First-principles data

r2SCAN meta-GGA run on a-InGaZnO4, In atom (bonded to 6 O; 3.94 Å from the defect) at interstitial H (charge -1; as H on metal; nearest metals Zn at 1.7 Å, In at 1.9 Å, Zn at 2.4 Å, In at 3.1 Å and Ga at 3.5 Å) (remark: not checked against measurements; a learned potential made the glass; usually not the lowest form at this charge; without the cell's charged background, about 0.2 eV higher per unit of positive charge; with the core hole its sign may differ) finished: initial-state indium 1s core-electron binding energy minus its mean value in the film without defects = 0.27 eV, initial-state In 1s core-level shift (CLS) from the same atom's binding energy in the pristine structure = -0.09 eV